{"formula": "Ge1 O4 Zr1", "sg": "P21/c", "lab value": "Ge1 O4 Zr1 (I41/a): bulk modulus = 238 GPa", "xc": "MACE-MPA-0 (machine-learned potential)", "bulk modulus B [GPa]": 184}